DFT results

When magnesium iridium germanide (MgIr<sub>4</sub>Ge<sub>6</sub>) [I-42m] is calculated with r2SCAN, the V<sub>zz</sub>(Mg) is 2.21 ×10²¹ V/m², the EFG asymmetry parameter η at the Mg site is 0.00, the magnitude of the Mg quadrupole coupling constant is 10.6 MHz and the highest nuclear quadrupole resonance frequency of magnesium is 3.19 MHz.